formula & space group & case & functional & remark & result \\
\hline
Sr2ZnSbP & P21/m & Li on Zn's site, in the growth that favours it most & r²SCAN+rVV10 with HSE06 band edges & - & defect formation energy at the valence band maximum (q = 0) 0.99 eV; defect formation energy at the valence band maximum (q = -1) 1.00 eV \\
AgCuGa₂Se₄ & I4̄ & gallium monovacancy, Wyckoff 2d, x = 0, y = 0.5, z = 0.75, most favourable chemical potentials for this defect & r²SCAN with HSE06 band edges & further charges may be stable & defect formation energy at the valence band maximum (q = +1) 2.30 eV; defect formation energy at the valence band maximum (q = -1) 2.31 eV; defect formation energy at the valence band maximum (q = -2) 2.68 eV; defect formation energy at the valence band maximum (q = -3) 3.92 eV \\
ZnTe & F-43m & Ni on Zn's site, in the growth that favours it most & r²SCAN+rVV10 with HSE06 band edges & - & defect formation energy at the valence band maximum (q = +2) 1.56 eV; defect formation energy at the valence band maximum (q = +1) 0.82 eV; defect formation energy at the valence band maximum (q = 0) 0.68 eV; defect formation energy at the valence band maximum (q = -1) 1.80 eV; defect formation energy at the valence band maximum (q = -2) 3.92 eV \\
CdP2 & I4122 & N on P's site, in the growth that favours it most & r²SCAN with HSE06 band edges & - & defect formation energy at the valence band maximum (q = +2) 2.57 eV; defect formation energy at the valence band maximum (q = +1) 2.10 eV; defect formation energy at the valence band maximum (q = 0) 1.85 eV; defect formation energy at the valence band maximum (q = -1) 3.86 eV; defect formation energy at the valence band maximum (q = -2) 5.57 eV \\